At the PBEsol level, ordered Lu2Se1.5S1.5 in Pmc2_1 (remark: without LO-TO splitting) shows a highest optical phonon frequency at Γ of 311 1/cm.

At the PBEsol level, AsHSr in P2_1/m ((010) in-plane biaxial strain of -1.6%) (remark: without LO-TO splitting) shows a highest optical phonon frequency at Γ of 1856 1/cm.

At the PBEsol level, GeSiC in P3m1 (at 12 GPa) (remark: without LO-TO splitting) shows a highest optical phonon frequency at Γ of 758 1/cm.

According to PET-OMAD-S (machine-learned potential), fluorite-type PtSn2 in Fm-3m (remark: without LO-TO splitting) has a highest optical phonon frequency at Γ of 142 1/cm.